NiTh2Si2 (No. 12) / derived from the RPA on the volume (on r2SCAN's orbitals) / thorium density in the compound from the random-phase approximation: 7.23 g/cm3
AlTh3C3 (No. 123) / derived from the RPA on the volume (on r2SCAN's orbitals) / thorium density in the compound from the random-phase approximation: 8.71 g/cm3